DFT results

Within LAK on r2SCAN geometries, a Zn atom (bonded to 3 O and 1 H; to 4 O without the defect; 1.86 Å from the defect) at an O vacancy holding one H (charge +1; as H on metal; the missing O was bonded to 1 Ga and 3 Zn; nearest metals Ga at 1.8 Å, Zn at 2.1 Å, Zn at 2.3 Å, Zn at 2.8 Å and Zn at 2.9 Å) in amorphous InGaZnO4 (cooled at 270 K/ps) (remark: such values missed their lab check; a learned potential made the glass) is found to have a nuclear quadrupole coupling constant C_Q of ⁶⁷Zn of 35.3 MHz.
A Zn atom (neighbours O at 1.98, 1.99, 1.99 and 2.04 Å; nearest metal Zn at 2.71 Å; 2.05 Å from the defect) at an O vacancy (charge +2; the missing O was bonded to 4 Zn; nearest metals Zn at 1.7 Å, Zn at 2.1 Å, Zn at 2.9 Å, Zn at 2.9 Å and Zn at 3.0 Å) in non-crystalline In-Zn oxide of metal composition In:Zn = 1:5 was studied in r2SCAN (remark: such values missed their lab check; a learned potential made the glass), where its nuclear quadrupole coupling constant C_Q of ⁶⁷Zn equals -11.9 MHz and its EFG asymmetry parameter η equals 0.66.